{"compound": "Gd3RuO7", "space_group": "Cmc21", "method": "PBEsol+DMFT at 600 K", "share of a single magnetic ion species in the poorer gap edge's states by dynamical mean field theory (DMFT) [%]": 50}
{"compound": "h-MnScO3", "system": "double counting: following, bands: pbesol, kelvin: 600", "method": "PBEsol+DMFT at 600 K", "share of a single magnetic ion species in the poorer gap edge's states by dynamical mean field theory (DMFT) [%]": 63}
{"compound": "TiO(OH)", "space_group": "Pnma", "system": "double counting: following, bands: pbesol, kelvin: 600", "method": "PBEsol+DMFT at 600 K", "share of a single magnetic ion species in the poorer gap edge's states by dynamical mean field theory (DMFT) [%]": 92}
{"compound": "Gd5Ru2O12", "space_group": "C2/m", "system": "double counting: following, bands: pbesol, kelvin: 600", "method": "PBEsol+DMFT at 600 K", "share of a single magnetic ion species in the poorer gap edge's states by dynamical mean field theory (DMFT) [%]": 0.00}